1. AlGa$_{2}$InO$_{6}$ [C2/c, no. 15], (100) surface: DFT (r2SCAN) surface energy 1.24 J/m²
2. Pd$_{5}$TiSi [P4/mmm, no. 123]: DFT (r2SCAN) (remark: the magnetic order is undecided) net magnetic moment 0.00 μB per atom
3. Hf$_{5}$O$_{2}$N$_{5}$ [C2/m, no. 12], B in an interstitial position: DFT (r2SCAN) binding energy of one added B atom -1.32 eV, volume that one added B atom takes up 3.0 Å³, change of the cell's net moment with one B atom added 0.00 μB
4. ZnTi$_{6}$Sb [P-6m2, no. 187], (10-10) surface: DFT-PBEsol surface energy 1.77 J/m²